{"compound": "CdCl₆CrTl", "space_group": "P312", "system": "neutral Cl vacancy defect, periodic cell with 27 atoms", "method": "r2SCAN meta-GGA", "calculated maximum gap around the Fermi energy [eV]": 0.799}
{"compound": "potassium sulfite (K₂SO₃)", "space_group": "P-3m1", "system": "N-on-O substitution, on 1 of 18 sublattice sites", "method": "HSE12", "calculated maximum gap around the Fermi energy [eV]": 3.172, "calculated E_gap (HOMO-LUMO) [eV]": 3.128, "net μ_spin per cell [μB]": 1, "largest on-site spin moment [μB]": 0.278}